Formula  System  Method  Remark  Trap charge state in equilibrium with E_F at E_v of 4H-SiC [e]  q at E_F = E_CBM (4H-SiC) [e]
a Si vacancy near the interface of SiO2 on the polar faces of 4H-SiC  1.3 Å into the 4H-SiC from interface 2, the C face, (000-1), of 4H-SiC against SiO2, at a site bonded to 4 C  TASK  one site in one model; shallow levels aren't counted; the defect moves or rebonds away from this site  2  -1